Computed values

monoclinic HfO2 (space group P21/c), vacancy of Hf next to a vacancy of O, charge -3, spin 1/2, on the O site with 3 Hf at a mean 2.08 Å, about C1 symmetry, nucleus: O with 4 Hf at 2.15 to 2.23 Å, 2.23 Å from the atom with the most spin by HSE06 (remark: the sign means little, as η is near 1) -> quadrupole coupling eQVzz/h of ¹⁷O -0.64 MHz, field-gradient asymmetry η 0.95
α-quartz SiO2 (space group P3221), S on O's site, charge +1, spin 1/2, about C1 symmetry, nucleus: O with 2 Si at 1.58 to 1.63 Å, 3.01 Å from the atom with the most spin by r2SCAN on HSE06 geometries -> quadrupole coupling eQVzz/h of ¹⁷O -5.06 MHz, net spin on the atom (in its Voronoi cell) 0.036 electrons